DFT results

| Formula | System | Theory | Remark | Result |
|---|---|---|---|---|
| amorphous In-Ga-Zn oxide (In:Ga:Zn = 2:3:1) | O atom (bonded to 1 In, 1 Ga and 1 Zn; 3.37 Å from the defect) at interstitial H (charge -1; as H on metal; nearest metals In at 1.8 Å, In at 2.1 Å, Ga at 2.9 Å, In at 3.0 Å and Ga at 3.4 Å) | r2SCAN | such values missed their lab check; a learned potential made the glass; usually not the lowest form at this charge | C_Q(¹⁷O) 5.37 MHz; EFG asymmetry parameter η 0.84 |
| amorphous InGaZnO4 generated with a cooling rate of 3 K/ps | O atom (bonded to 1 In, 1 Ga and 2 Zn at 1.91 to 2.13 Å), defect-free, quenched sample 1 | r2SCAN with semicore states | such values missed their lab check; a learned potential made the glass | C_Q(¹⁷O) -2.89 MHz |
| amorphous In-Ga-Zn oxide (In:Ga:Zn = 1:2:1) | O atom (bonded to 2 Ga and 1 Zn; 3.02 Å from the defect) at an O vacancy (charge +2; the missing O was bonded to 3 Ga; nearest metals Ga at 2.5 Å, Ga at 2.7 Å, Ga at 3.3 Å, Zn at 3.3 Å and Zn at 3.4 Å) | LAK on r2SCAN geometries | such values missed their lab check; a learned potential made the glass; includes a lasting rearrangement of the glass | C_Q(¹⁷O) -5.76 MHz |
| amorphous oxide with a metal composition of In:Ga:Zn = 1:1:4 | O atom (bonded to 1 In and 3 Zn; 3.47 Å from the defect) at an O vacancy holding one H (charge -1; as H on metal; the missing O was bonded to 1 In and 3 Zn; nearest metals Ga at 1.5 Å, In at 1.8 Å, Zn at 2.5 Å, Zn at 2.6 Å and Zn at 3.3 Å) | HSE06 on r2SCAN geometries | such values missed their lab check; a learned potential made the glass; metals trap two of the electrons, and in HSE06 such forms are almost never as stable as charge +1 | C_Q(¹⁷O) -1.95 MHz |